First-principles data

Formula; Symmetry; Case; Theory; Remark; Result
Sn2SrBa2Sb4; C2/m, no. 12; (0 1 0) surface, slab thickness = 8.0 Å; r²SCAN+rVV10; -; density of states within about 0.2 eV of the Fermi energy 0.235 states/eV per atom
CuNi3Hf4; Pm, no. 6; -; DFT (PBEsol); -; volume per atom 15.9 Å3/atom
TaRu3Si2; P4/mmm; neutral C interstitial, 24-atom cell; vdW-DF3-opt2; -; density of states within about 0.4 eV of the Fermi energy 0.369 states/eV per atom
NiHfGe2; P4/nmm, no. 129; (1 0 0) surface, slab thickness = 5.7 Å; HISS+SOC; doubtful; WF 4.53 eV
Bi4Sb2Se3Te6; P3m1; neutral Bi vacancy (site 2 of 4), 45-atom cell; DFT (LDA); doubtful: the moment doesn't fit the electron count, so bands are partly filled on this k-mesh; "net μ_spin per cell 0.778 μB; maximum local spin moment 0.196 μB"
HfGeN2O; Cm, no. 8; C at the N position (next to 2 Ge and 1 Hf), 1 out of 14; hybrid DFT (HSE06); -; "a-axis length 3.244 Å; lattice parameter b 5.409 Å; unit-cell parameter c 5.914 Å; mean distance between the dopant and its 3 nearest neighbours 2.050 Å; relative variation of the volume per atom 0.964 %"
CoZrGe; Pnma, no. 62; (0 1 0) surface, slab thickness = 3.9 Å; WC; -; calculated E_gap 0.00 eV
In2CdAlAg4La2; P4mm, no. 99; -; MACE-MPA-0 (machine-learned potential); -; E_f -0.28 eV per atom